First-principles data

## LaThSc2Bi2Sb2 (R-3m, No. 166)
r2SCAN results
formation enthalpy: -1.06 eV atom⁻¹

## NaAlGeO4 (Pnma, No. 62)
HSE06 results
formation enthalpy: -2.24 eV atom⁻¹

## Ca3LaGe4 (Pmm2, No. 25)
r2SCAN results
formation enthalpy: -0.80 eV atom⁻¹

## TaVO5 (Pnma, No. 62)
r2SCAN results
formation enthalpy: -2.84 eV atom⁻¹